compound; space group; system; functional; remark; result
GaZr2B; R-3m, #166; (11-20) biaxial strain, ε = -1%; SevenNet-l3i5 (machine-learned potential); -; volume per atom 18 A^3/atom
FeAlSi2; Cmcm; -; vdW-DF-cx; -; electronic density of states near the Fermi level (within about 0.2 eV) 0.366 states/eV per atom
TaLuO4; I4_1/amd, #141; -; MACE-MPA-0+D3(BJ) (machine-learned potential); without LO-TO splitting; highest Γ-point phonon frequency 914 cm-1
TiLa2SrO6; R-3, #148; -; PBEsol; -; formation energy from the elements -3.3 eV atom⁻¹